Relaxed structures from a DFT study of cleavage through a sheet of Be on Cu sites in the (100) plane of Cu (Fm-3m); 3.92 Be per nm² or 1 per 4 primitive cells of the plane, neutral cell, cut between atomic planes 1.79 Å apart

They can include metastable forms, forms that only their symmetry keeps from distorting, and reference structures, such as a clean host or a free molecule. Many lattices were held, and may come from another functional. Learned potentials proposed many of the starting structures, and made any amorphous part.

A slab (1 Be and 31 Cu atoms), relaxed in r2SCAN with the first 8 atoms held:
32
Lattice="5.0534 0 0 0 5.0534 0 0 0 25" pbc="T T F"
Cu 0 0 11.61
Cu 2.527 0 11.61
Cu 0 2.527 11.61
Cu 2.527 2.527 11.61
Cu 1.263 1.264 13.397
Cu 3.79 1.264 13.397
Cu 1.263 3.79 13.397
Cu 3.79 3.79 13.397
Cu 1.263 1.263 6.286
Cu 3.791 1.263 6.286
Cu 1.263 3.791 6.286
Cu 3.791 3.791 6.286
Cu 0 0 8.018
Cu 2.527 0 8.019
Cu 0 2.527 8.019
Cu 2.527 2.527 8.018
Cu 1.264 1.264 9.817
Cu 3.79 1.264 9.817
Cu 1.264 3.79 9.817
Cu 3.79 3.79 9.817
Cu 0 0 15.191
Cu 2.527 0 15.189
Cu 0 2.527 15.189
Cu 2.527 2.527 15.188
Cu 1.26 1.26 16.989
Cu 3.794 1.26 16.989
Cu 1.26 3.794 16.989
Cu 3.794 3.794 16.989
Be 0 0 18.457
Cu 2.527 0 18.692
Cu 0 2.527 18.692
Cu 2.527 2.527 18.71

A periodic cell of the crystal with a sheet of the guest (BeCu31), relaxed in r2SCAN with its height free:
{"group": "P4/mmm", "cell": {"a": 5.053, "c": 14.209}, "sites": [["Be", "1b", 0, 0, 0.5], ["Cu", "1a", 0, 0, 0], ["Cu", "1c", 0.5, 0.5, 0], ["Cu", "1d", 0.5, 0.5, 0.5], ["Cu", "2e", 0, 0.5, 0.5], ["Cu", "2f", 0, 0.5, 0], ["Cu", "2g", 0, 0, 0.2506], ["Cu", "2h", 0.5, 0.5, 0.2526], ["Cu", "4i", 0, 0.5, 0.2519], ["Cu", "8r", 0.2465, 0.2465, 0.3778], ["Cu", "8r", 0.2503, 0.2503, 0.1259]]}
